Within r2SCAN+rVV10, a surface O atom (bonded to 2 Ru, and to C of the adsorbate; 0.5 Å above the adsorbate-free surface's top heavy atom) beside intact adsorbed hexafluorobutadiene on Ru(0001) with a quarter monolayer of atomic oxygen adsorbed at hcp hollows in a (2×2) arrangement (areal coverage of 0.99 per square nanometer) (remark: at best metastable, as a reacted form is lower; a bond of the surface opens) is found to have a shortest bond length O-Ru of 2.19 Å, a longest bond length O-Ru of 2.20 Å and a bond length O-C (to the adsorbate) of 1.35 Å.